r²SCAN gives HfZr2Rh [P4/mmm] an absorptive part of the interband relative permittivity at 0.5 eV of 87, an absorptive part of the interband relative permittivity at 0.75 eV of 61, an absorptive part of the interband relative permittivity at 1 eV of 39, an absorptive part of the interband relative permittivity at 1.25 eV of 30, an absorptive part of the interband relative permittivity at 1.5 eV of 28 and an absorptive part of the interband relative permittivity at 2 eV of 28.